Computed values

## bixbyite In2O3 (Ia-3), Sn on In's site, charge +1, on the In site with 6 O at 2.18 Å
r2SCAN meta-GGA results
remark: such values missed their lab check
initial-state EB(defective) − EB(pristine) for O 1s, averaged over 6 atoms 2.1 Å from the defect center: 0.66 eV